{"compound": "methylated a-SiO2 representing SiOCH, with surface densities of 2.8 nm⁻² for Si-CH3 and 1.4 nm⁻² for OH", "system": "reaction O-H* + MoOCl4 → O-MoOCl3* + HCl, simulation cell cross-section 1.45 nm²", "method": "r2SCAN+rVV10", "remark": "one patch of a glass that a learned potential made; the slab may have a lower form", "d(Mo–O) of the new bond in the product [Å]": 1.86}